crystal & space group & functional & volume-normalised absorption cross-section of a small spherical particle in water over 400–700 nm [μm²/μm³] & volume-normalised absorption cross-section of a small spherical particle in water over 700–1350 nm [μm²/μm³] \\
\hline
Sc$_{3}$In$_{3}$ZrSe$_{8}$ & R$\bar{3}$m, #166 & r2SCAN+rVV10 & 7.2 & 0.89 \\
Y$_{4}$SiTeS$_{2}$ & P2/m, #10 & r2SCAN & 20 & 14 \\
LaIr$_{2}$Si$_{4}$ & Pnma, #62 & r2SCAN & 9.1 & 6.0 \\
CuNi$_{5}$S$_{8}$ & F$\bar{4}$3m, #216 & r2SCAN & 20 & 5.8 \\
Bi2AlHf6 & No. 189 & r2SCAN & 14 & 3.7 \\
Sc2MgZrN & P4/mmm & r2SCAN & 17 & 6.0 \\
Ti$_{4}$Rh$_{7}$Ge$_{6}$ & Im$\bar{3}$m, #229 & r2SCAN & 8.8 & 2.9 \\
CaAgAu$_{2}$ & P4/mmm, #123 & r2SCAN & 30 & 5.1 \\